DFT results

β-Si3N4(0001) with 6.0 NH2 and 6.0 NH per nm², surface N atom (bonded to 2 H and Si, and to Ta of the adsorbate; donating 2 H bonds to N; level with the adsorbate-free surface's top heavy atom) beside intact adsorbed TaF5, coverage 0.67 per nm² by r2SCAN on r2SCAN+rVV10 geometries => ground-state QTAIM charge of N -1.64 e, q_Bader(N) with the core hole (hole charge included) -1.46 e